| Formula | Case | Functional | Remark | Rice–Wang strengthening energy per antisite atom on the CuAl2 fracture surface (positive if strengthening, negative if embrittling) [eV] | ΔW_sep/A, antisite atom on the CuAl2 fracture surface [J/m^2] |
|---|---|---|---|---|---|
| Al substituting for Cu at the coincidence interface of Al-terminated θ-CuAl2(001) with N-terminated WC-type TaN(0001) | one antisite atom per 1.08 nm², matched at 3:15 surface cells, rotated by 15°, TaN strained by 0.1% and -3.7% | r2SCAN | this method missed its lab check; an idealized interface, with no sites tried inside the TaN; the conductor would break within itself first; the fracture surfaces are metastable | -0.07 | -0.01 |